Calculated properties

zincblende GeSi (F-43m, #216), P dopant on a Ge site (PGe), ordered approximant, net defect charge +1 e, 1×10²⁶ defects/m³, e-ph scattering omitted by r²SCAN + T-matrix and Boltzmann transport (remark: this method missed its lab check on dopants that give free carriers; the real, disordered material conducts heat much less well) => phonon thermal conductivity at 200 K 131 W m-1 K-1, phonon thermal conductivity at 400 K 70.2 W m-1 K-1, phonon thermal conductivity at 600 K 48.4 W m-1 K-1
β-silicon carbide, Ir dopant on a C site (IrC), q = +1, defect density 1×10²⁰ cm⁻³, without phonon-carrier scattering by HSE06 (partly with r²SCAN force constants) + T-matrix and Boltzmann transport (remark: the same calculation in r2SCAN missed its lab check on dopants that give free carriers; the defect's scattering is probably a little low; from a small supercell, whose images affect the defect strongly) => phonon thermal conductivity at 200 K 198 W m-1 K-1, phonon thermal conductivity at 400 K 147 W m-1 K-1, phonon thermal conductivity at 600 K 114 W m-1 K-1
ZnInGaO<sub>4</sub> (indium gallium zinc oxide) (R3m, #160), P dopant on an O site (PO), ordered structure, O site coordinated by 3 Ga and 1 Zn, +1 charge state, P relaxed off-center, electron-phonon scattering neglected, defect concentration 1×10²⁰ cm⁻³, directionally averaged by PBEsol (partly with r²SCAN force constants) + T-matrix and Boltzmann transport (remark: the same calculation in r2SCAN missed its lab check on dopants that give free carriers; the defect's scattering is probably a little low; the real, disordered material conducts heat much less well) => phonon thermal conductivity at 200 K 27.3 W m-1 K-1, phonon thermal conductivity at 400 K 13.0 W m-1 K-1, phonon thermal conductivity at 600 K 8.64 W m-1 K-1
cubic aluminum phosphide, Ge dopant on an Al site (GeAl), q = +1, defect density 1×10²⁰ cm⁻³, without phonon-carrier scattering by r²SCAN + T-matrix and Boltzmann transport (remark: this method missed its lab check on dopants that give free carriers; the defect's scattering is probably a little low) => phonon thermal conductivity at 200 K 93.7 W m-1 K-1, phonon thermal conductivity at 400 K 49.6 W m-1 K-1, phonon thermal conductivity at 600 K 33.8 W m-1 K-1
monoclinic gallium oxide, Cl dopant on an O site (ClO), 3-coordinated O site shared by two Ga octahedra, 1×10²⁰ defects per cm³ with charge +1, phonon scattering by electrons and holes omitted, orientational average by r²SCAN + T-matrix and Boltzmann transport (remark: this method missed its lab check on dopants that give free carriers; the defect's scattering is probably a little low) => phonon thermal conductivity at 200 K 26.6 W m-1 K-1, phonon thermal conductivity at 400 K 12.3 W m-1 K-1, phonon thermal conductivity at 600 K 8.16 W m-1 K-1
wurtzite BeO (P63mc), Li on Be's site, charge -1, no free-carrier scattering, 1e20 defects/cm³, averaged over directions by r²SCAN + T-matrix and Boltzmann transport (remark: this method missed its lab check on dopants that give free carriers; the defect's scattering is probably a little low) => phonon thermal conductivity at 200 K 383 W m-1 K-1, phonon thermal conductivity at 400 K 173 W m-1 K-1, phonon thermal conductivity at 600 K 112 W m-1 K-1
diamond cubic silicon (Fd-3m, #227), silicon monovacancy (V_Si), q = +2, defect density 1×10²⁰ cm⁻³, without phonon-carrier scattering by PBEsol (partly with r²SCAN force constants) + T-matrix and Boltzmann transport (remark: the same calculation in r2SCAN missed its lab check on dopants that give free carriers; the change in the bonds probably reaches beyond the atoms calculated; from a small supercell, whose images affect the defect strongly; a lower structure may have been missed; this charge state may not be the stable one; rough, as an atom is too loosely held to be harmonic; sensitive to a small gap between the defect's levels) => phonon thermal conductivity at 200 K 49.1 W m-1 K-1, phonon thermal conductivity at 400 K 31.4 W m-1 K-1, phonon thermal conductivity at 600 K 23.7 W m-1 K-1
zincblende boron phosphide, Ge dopant on a P site (GeP), q = -1, defect density 1×10²⁰ cm⁻³, without phonon-carrier scattering by HSE06 (partly with r²SCAN force constants) + T-matrix and Boltzmann transport (remark: the same calculation in r2SCAN missed its lab check on dopants that give free carriers) => phonon thermal conductivity at 200 K 352 W m-1 K-1, phonon thermal conductivity at 400 K 159 W m-1 K-1, phonon thermal conductivity at 600 K 111 W m-1 K-1
wurtzite aluminum nitride, As dopant on a N site (AsN), neutral defects, 1 × 10²⁰ cm⁻³, directionally averaged by HSE06 (partly with r²SCAN force constants) + T-matrix and Boltzmann transport (remark: the same calculation in r2SCAN missed its lab check) => phonon thermal conductivity at 200 K 189 W m-1 K-1, phonon thermal conductivity at 400 K 106 W m-1 K-1, phonon thermal conductivity at 600 K 76.0 W m-1 K-1
cubic boron arsenide, Li in an interstitial position (Li<sub>i</sub>), q = +1, defect density 1×10²⁰ cm⁻³, without phonon-carrier scattering by r²SCAN + T-matrix and Boltzmann transport (remark: this method missed its lab check on dopants that give free carriers) => phonon thermal conductivity at 200 K 436 W m-1 K-1, phonon thermal conductivity at 400 K 269 W m-1 K-1, phonon thermal conductivity at 600 K 199 W m-1 K-1
beta-Si3N4 (P63/m), Mg on Si's site, neutral, 2 unpaired electrons, 1e20 defects/cm³, averaged over directions by r²SCAN + T-matrix and Boltzmann transport (remark: this method missed its lab check; leaves out scattering by the defect's spin or reorientation; this method makes the pure crystal's conductivity far too high; the force constants are rough; sensitive to a small gap between the defect's levels) => phonon thermal conductivity at 200 K 106 W m-1 K-1, phonon thermal conductivity at 400 K 61.9 W m-1 K-1, phonon thermal conductivity at 600 K 45.7 W m-1 K-1
zincblende indium arsenide by HSE06 (partly with r²SCAN force constants) + Boltzmann transport (3- and 4-phonon and isotope scattering) (remark: only informally compared with measurements) => phonon thermal conductivity at 200 K 45.8 W m-1 K-1, phonon thermal conductivity at 300 K 27.3 W m-1 K-1, phonon thermal conductivity at 400 K 19.0 W m-1 K-1, phonon thermal conductivity at 600 K 11.4 W m-1 K-1; vs expt.: thermal conductivity = 26 W/(m K) (zincblende, 298 K)
BN (boron nitride) (F-43m, #216), In dopant on a B site (InB), neutral defects at 1e20 cm⁻³ by PBEsol (partly with r²SCAN force constants) + T-matrix and Boltzmann transport (remark: the same calculation in r2SCAN missed its lab check; from a small supercell, whose images affect the defect strongly) => phonon thermal conductivity at 200 K 383 W m-1 K-1, phonon thermal conductivity at 400 K 292 W m-1 K-1, phonon thermal conductivity at 600 K 254 W m-1 K-1
zincblende aluminum arsenide, H dopant on an As site (HAs), q = +2, H relaxed off-site, no electron–phonon scattering, defect density 1e20 cm⁻³ by PBEsol (partly with r²SCAN force constants) + T-matrix and Boltzmann transport (remark: the same calculation in r2SCAN missed its lab check on dopants that give free carriers; the defect's scattering is probably a little low) => phonon thermal conductivity at 200 K 26.7 W m-1 K-1, phonon thermal conductivity at 400 K 16.9 W m-1 K-1, phonon thermal conductivity at 600 K 12.8 W m-1 K-1
zinc-blende GaP (F-43m), interstitial Mg, charge +2, no free-carrier scattering, 1e20 defects/cm³ by r²SCAN + T-matrix and Boltzmann transport (remark: this method missed its lab check on dopants that give free carriers; the defect's scattering is probably a little low) => phonon thermal conductivity at 200 K 86.9 W m-1 K-1, phonon thermal conductivity at 400 K 45.5 W m-1 K-1, phonon thermal conductivity at 600 K 30.9 W m-1 K-1
zincblende gallium arsenide, Mn dopant on a Ga site (MnGa), defect density 1e20 cm-3, -1 charge state, 5 unpaired spins, electron-phonon scattering not included by HSE06 (partly with r²SCAN force constants) + T-matrix and Boltzmann transport (remark: the same calculation in r2SCAN missed its lab check on dopants that give free carriers; the defect's scattering is probably a little low; leaves out scattering by the defect's spin or reorientation) => phonon thermal conductivity at 200 K 47.1 W m-1 K-1, phonon thermal conductivity at 400 K 25.1 W m-1 K-1, phonon thermal conductivity at 600 K 17.0 W m-1 K-1